Q: What does RPBE//rev-vdW-DF2 give for SiCl2CH3 adsorbed on Si-terminated MnP-type RhSi(011) (axes b < a < c) (remark: the same calculation in rev-vdW-DF2 missed its lab check; some starts fell apart, so it may be short-lived)?
A: The formation energy (against CH4(g), SiH4(g), HCl(g) and H2(g)) is -1.36 eV.

Task: estimate the RPBE result for H dopant in an interstitial position at the Σ5 [001](210) symmetric tilt grain boundary in NiAl of CsCl type (solute coverage of one atom per 0.73 nm²) (remark: not checked against measurements).
Answer: Rice-Wang change in the work of separation per solute atom (negative if embrittling) (solute at its most stable site on either fracture surface) -0.69 eV

Q: What does r2SCAN+rVV10 give for the reaction Cl* + SiMe3* → SiMe3Cl (ligand's removal by a reducing agent's fragment; following SiMe3Cl → SiMe3* + Cl*; the grafted Si is bonded to one Al of the surface) on clean Al(111) (lateral cell area of 1.10 nm²) (remark: not checked against measurements)?
A: The activation barrier is 1.25 eV and the reverse barrier (from the adsorbed products) is 1.08 eV.

Q: What does rev-vdW-DF2 give for an ordered monolayer of the thiol C2H6S (R-SH → RS* + H*, R = ethyl, H* on a surface anion) on bare (101)-oriented anatase TiO2 substrate (5.17 molecules/nm², 2 per cell) (remark: this kind of calculation missed its lab check; such changes were mostly too negative; protons moved, so the layer isn't quite the equation's product)?
A: The change in work function on coating (the step in the vacuum level, with no band bending) is -1.38 eV.

Q: What does PBEsol give for an anatase cell of 16 TiO2 units in which yttrium replaces 1 of the titanium atoms and chlorine replaces 1 of the oxygen atoms (most favorable arrangement found, cell and ions relaxed, space group Pm, axes referred to ideal anatase, a ≤ b) (remark: the same calculation in r2SCAN+rVV10 missed its lab check; the cell is polar, so this may be a frozen ferroelectric's response)?
A: The soft-mode frequency along a is 258 cm-1, the soft-mode frequency along b is 51 cm-1, the soft-mode frequency along c is 258 cm-1, the soft-mode share of the ionic permittivity along a is 0.23, the soft-mode share of the ionic permittivity along b is 0.29 and the soft-mode share of the ionic permittivity along c is 0.12.

Q: What does optB88-vdW//rev-vdW-DF2 give for MoO2Br2* + Si(CH3)3* → MoO2Br* + SiBr(CH3)3* on Mo(110) (remark: this method puts whole depositions too far uphill)?
A: The reaction energy (each species adsorbed separately) is 1.36 eV.

Q: What does r2SCAN give for a Zn atom (with a share of the trapped electrons; neighbours O at 2.07, 2.09 and 2.11 Å; nearest metal Zn at 2.79 Å; 1.62 Å from the defect) at an O vacancy (charge 0; the missing O was bonded to 1 In and 3 Zn; nearest metals Zn at 1.6 Å, In at 1.7 Å, Zn at 1.8 Å, Zn at 2.8 Å and Zn at 3.3 Å) in InGaZnO4 in the amorphous phase (remark: a learned potential made the glass; includes a lasting rearrangement of the glass)?
A: The gain of s electrons in the atom's sphere (relative to the same atom without the defect) is 0.07.

Task: estimate the PBE0-D3(BJ)//ωB97X-D3(BJ) result for the gas-phase dissociative electron attachment e⁻ + SiClBrI2 → SiBrI2⁻ + Cl (remark: not checked against measurements).
Answer: thermochemical threshold energy at 0 K 1.16 eV

Task: estimate the r2SCAN+rVV10//rev-vdW-DF2 result for the reaction IrCp(CO)2(g) + 2 Al(C2H5)3(g) → IrAl(s) + AlCp(g) + 3 C2H4(g) + 3 C2H6(g) + 2 CO(g) (remark: this method missed its lab check, putting depositions too far uphill).
Answer: electronic reaction energy 0.72 eV, reaction free energy with each gas at 1 bar (200 °C) -3.19 eV, reaction free energy with each gas at 1 bar (300 °C) -3.95 eV and reaction free energy with each gas at 1 bar (400 °C) -4.68 eV

Q: What does DLPNO-CCSD(T)/CBS//B3LYP-D4 plus ωB97M-V/SMD solvation give for the aqueous reaction H2O + H10N6OSi4 (SMILES O[Si]12N[SiH]3N[SiH](N[SiH](N3)N1)N2) → H12N6O2Si4 (SMILES N[SiH]1N[SiH]2N[SiH](N1)N[Si](O)(O)N2) (undissociated molecules at 1 mol/L in pure water, no explicit solvent) (remark: checked against only a few measurements)?
A: The Gibbs energy of reaction at 25 °C is -85.6 kJ/mol.

Task: estimate the r2SCAN molecular dynamics result for the recoil ejection of W from the surface of clean W(110) (kick along the outward normal to the W atom, which has 10 W-W bonds to the surface and is outermost, 0.85 nm² cell at 0 K) (remark: not checked against measurements; the free atom's calculated spin isn't the real one's).
Answer: outward kinetic energy left to the W once it has escaped (estimated after a recoil of 11.18 eV) 0.52 eV and outward kinetic energy left to the W once it has escaped (estimated after a recoil of 14.48 eV) 3.88 eV

Q: What does DD-RSH-CAM give for Mo at an interstitial site in rhombohedral antimony tritelluride (R-3m) (remark: this charge state isn't settled)?
A: The distance from the Mo atom to its nearest neighbour, Te (charge +2) is 2.84 Å and the distance from the Mo atom to its nearest neighbour, Sb (charge 0) is 2.74 Å.